Calculated properties

## Mo2N (001) covered by MgO (100)
r2SCAN+rVV10 results
remark: carriers leaked into the film; an idealized interface; this method failed its lab check
inverse interface capacitance with frozen ions: 0.6 m²/F
added equivalent oxide thickness with frozen ions: 0.2 Å

## crystalline Ag3Ru on amorphous Al2O3 with 2 O/nm² between them
r2SCAN with HSE06 band edges results
remark: a learned potential made the glass; doubtful
hole barrier: 3.105 eV

## Pt (001) on WO3 (−101)
r2SCAN+rVV10 results
spacing: 2.12 Å

## monolayer MoTe2/Tl (0001)
r2SCAN+rVV10 results
unrelaxed work of separation: 0.499 J/m²
spacing: 3.147 Å
work function of the contact: 3.590 eV
change of vacuum level on adding the sheet: 0.518 eV

## hexagonal CdS (0001)A covered by WN (0001)
r2SCAN+rVV10 results
remark: this method failed a lab check: work of separation
work of separation: 2.56 J/m²

## monolayer Sb2Te3/In (101)
r2SCAN+rVV10 with HSE06 band edges results
remark: this method failed a lab check: a barrier's change between two contacts, against spectra
electron barrier: -0.263 eV
hole barrier: 0.997 eV

## Fd-3m MgAl2O4(110) on Pnma Sb2Se3(100)
r2SCAN+rVV10 with HSE06 band edges results
valence offset (film less substrate): -2.33 eV
conduction offset (film less substrate): 3.60 eV

## Au (001) on Nb2C (01−11)
r2SCAN+rVV10 results
work of separation: 3.10 J/m²
work of adhesion (at most twice the metal's surface energy): 2.79 J/m²
contact angle: 0 degrees
spacing: 2.04 Å

## Bi/BAs (001)
r2SCAN with HSE06 band edges results
remark: this method failed a lab check: a barrier's change between two contacts on one III–V crystal; this method failed a lab check: a barrier's change between two nitrides or other such compounds on Si or Ge
electron barrier: 1.31 eV
hole barrier: 0.45 eV

## TiO (001) contact on SnO2 (100)
r2SCAN+rVV10 with HSE06 band edges results
remark: this method failed a lab check: a barrier's change between two metals on one substrate
electron barrier: -0.67 eV
hole barrier: 3.52 eV

## amorphous Sc0.7Al0.3O1.5/Si interface
r2SCAN with hybrid band edges results
remark: a learned potential made the glass; this method failed its lab check
electron barrier: 1.591 eV
hole barrier: 3.589 eV

## Pm-3m LiTl(100) on Cmc21 Rb2Se3(010)
r2SCAN+rVV10 results
shortest distance across: 2.41 Å
interface dipole: 0.35 eV